DFT results

compound & case & theory & Bader charge of the reacting O atom in the activated complex [e] & Bader charge of the reacting F atom in the activated complex [e] & Bader charge of the reacting H atom in the activated complex [e] \\
\hline
monoclinic HfO$_2$(001) with 7.6 bridging OH nm⁻² & etch step *Hf + *OH + HF(g) → *Hf-F + H2O(g) (HF turning OH into H2O), 1.06 nm^2 surface supercell & r²SCAN+rVV10 & -1.34 & -0.78 & 0.69 \\